1. hydroxylated (0001) face of La2O3 in the hexagonal phase with an areal density of 10.0 OH per nm², band of the O-H stretch of weakly hydrogen-bonded OH bonded to three La (the lower in wavenumber of 2 such; one mode per cell), 1.2 nm² surface cell: GGA-PBEsol (remark: such values missed their lab check in r2SCAN+rVV10; one of several forms of this termination) harmonic wavenumber 3501 cm-1
2. alpha-SnO (P4/nmm), F on O's site next to interstitial H, charge 0, C2 but nearly C2v symmetry, local vibrational mode: the 3rd highest of 3: PBEsol at r2SCAN's lattice harmonic wavenumber 579 cm-1
3. a-SiO2 surface at a coverage of 4.1 OH/nm², band of the rock of CH3 bonded to Si (mixed with the motion of the slab's own bonds; the 2nd highest in wavenumber of 3 such; 3 modes per cell) at the reacting site after the step O-H* + SiMe3(NC4H8) → O-SiMe2(NC4H8)* + CH4, 1.5 nm² surface cell: r2SCAN+rVV10 (remark: such values missed their lab check in r2SCAN+rVV10; one small patch, and a learned potential made the glass; the product may have lower forms) harmonic wavenumber (intensity-weighted mean) 748 cm-1, harmonic wavenumber with D in place of H 605 cm-1
4. β-Si3N4(10-10) with 4.5 NH2/nm² and 4.5 NH/nm², band of the Si-N stretch of NH2 bonded to Si (mixed with the antisymmetric Si-N stretch of NH bonded to two Si; 4 modes per cell) at the reacting site before the step N-H* + Hf(NMe2)4 → N-Hf(NMe2)3* + HNMe2, 1.3 nm² surface cell: r2SCAN+rVV10 (remark: such values missed their lab check in r2SCAN+rVV10) harmonic wavenumber (intensity-weighted mean) 851 cm-1, harmonic wavenumber with D in place of H 818 cm-1